interstitial H near the GeO₂/Ge(001) interface, host a-GeO₂, depth from interface 1: 1.7 Å, bonded neighbors: 1 O at q = +1, 1 H at q = -1 by r²SCAN (remark: one site in one model; its rebonding leaves an atom further out short of a bond; the defect moves or rebonds away from this site; its depth differs with its charge; the same calculation in HSE06 missed its lab check) -> (+1/-1) charge transition level above the Ge VBM 0.17 eV